First-principles data

When cubic In3Ca (space group No. 221) is calculated with MACE-MPA-0 (machine-learned potential) (remark: without LO-TO splitting), the ω_max(Γ) is 159 cm⁻¹.

When rhombohedral In2YRbI6 (space group No. 146) is calculated with hybrid DFT (HSE06), the calculated bandgap is 3.29 eV.

When trigonal Sn3Ge12Pb (space group No. 156) is calculated with WC (remark: doubtful: it includes the strain energy of another functional's geometry), the E_form is 0.10 eV per atom.

We ran PET-OMat-S (machine-learned potential) on HgZn3SSe3 (space group Cm) and found that its incompressibility is 54 GPa.

When cubic Sn3Np (space group No. 221) is calculated with PBEsol+SOC, the density of states N(E) averaged over approximately E_F ± 0.4 eV is 1.448 states/eV per atom, the maximum site-projected spin moment is 3.186 Bohr magnetons and the maximum absolute local orbital moment is 2.804 Bohr magnetons. In the lab, it shows an ordered moment of 0.3 μB (AuCu3 type, for Np, Mössbauer resonance).

We ran DFT (r2SCAN) on cubic Cu7Hg (space group No. 225) and found that its incompressibility is 147 GPa.

We ran DFT (PBEsol) on trigonal PbCa2O3 (space group No. 164) and found that its frequency of the lowest Γ-point optical mode (negative values denote imaginary frequencies) is 43.24 cm⁻¹, its orientationally averaged electronic relative permittivity ε_r,∞ is 5.441, its orientationally averaged refractive index in the long-wavelength limit is 2.333 and its Δn (n_e − n_o) is -0.157.

We ran r2SCAN+rVV10 on orthorhombic CBr2Se4 (space group No. 33) and found that its calculated lowest direct band-gap energy E_dir is 1.947 eV.